Calculated properties

Q: What does DFT (PBEsol) give for Ca2BeN2 (space group I4/mmm, tetragonal) (constrained to the Sr2BeN2 lattice) (remark: doubtful)?
A: The one-third of the trace of the high-frequency dielectric tensor is 5.669 and the static refractive index n(0) averaged over directions is 2.381.